Computed values

Q: What does r2SCAN+rVV10 give for CuInSiTe4 (space group I-4)?
A: The elastic constant (C16) is -1.0 GPa.

Task: estimate the r²SCAN result for Ti4Pd5Al (space group Pmmm).
Answer: elastic constant (C44) 76.3 GPa, elastic constant (C55) 25.2 GPa and elastic constant (C66) 84.5 GPa

Q: What does r²SCAN give for Ca6Mg2Sr (space group C2/m)?
A: The elastic constant (C11) is 30.6 GPa, the elastic constant (C12) is 14.7 GPa, the elastic constant (C13) is 11.9 GPa, the elastic constant (C22) is 29.2 GPa, the elastic constant (C23) is 15.7 GPa and the elastic constant (C33) is 31.7 GPa.

Q: What does r²SCAN give for In5IrSc (space group P4/mmm)?
A: The elastic constant (C11) is 148 GPa, the elastic constant (C12) is 46.5 GPa, the elastic constant (C13) is 66.2 GPa, the elastic constant (C33) is 127 GPa, the elastic constant (C44) is 31.2 GPa and the elastic constant (C66) is 27.7 GPa.